Computed values

Crystal	Case	Method	Remark	Ru 3d5/2 BE (vs. E_F, one-point calibration to experiment) [eV]	E_B(Ru 3d5/2) − E_B(substrate Ru 3d5/2) [eV]
Ru(0001)-(2×2) with 0.25 ML of O in hcp sites	surface Ru atom (bonded to O and 9 Ru, and to Cl of the adsorbate; 1.1 Å below the adsorbate-free surface's top heavy atom; one of 2 alike) beside intact adsorbed NbCl5, 0.99 nm⁻² coverage	PBEsol ΔSCF on r2SCAN+rVV10 geometries	its lab check passed, but had no case like this	280.14	0.15